Calculated properties

Formula	Space group	Method	Real part of the dielectric constant at a wavelength of 633 nm	Imaginary permittivity ε″ at 633 nm
orthorhombic GeNbS₃	Pnma, orthorhombic	r²SCAN+rVV10	4.7	7.5
tetragonal HfPdAs₂	P4/nmm, tetragonal	DFT-r2SCAN	-7.0	20
hexagonal Sc₃RhAl₃Sn₂	P6̄2m, hexagonal	DFT-r2SCAN	4.4	19
hexagonal Lu₅NiPb₃	P6₃/mcm, hexagonal	DFT-r2SCAN	2.0	19